Task: estimate the r2SCAN result for Co at the Cu position (Co_{Cu}) in Na5CuO2S (space group P4/mmm) (substituted fraction x = 1/4).
Answer: a 4.520 Å, unit-cell edge length c 8.073 Å, mean distance between the dopant and its 2 nearest neighbours 1.747 Å and ΔV_atom/V_atom -0.065 %

Q: What does PBEsol give for Sr7TaO8 (space group I4/mmm) (two widely spaced dopants)?
A: The d_min(Ta–Ta) is 5.291 Å.

Task: estimate the HSE06 result for a neutral Si vacancy in YIrSi (space group Pnma) (24-atom cell).
Answer: density of states within about 0.4 eV of the Fermi energy 0.341 states/eV per atom

Q: What does HSE06 give for S at the As position (S_{As}) in In2AsSb (space group P4/nmm) (substituted fraction x = 1/8)?
A: The density of states within about 0.4 eV of the Fermi energy is 0.301 states/eV per atom.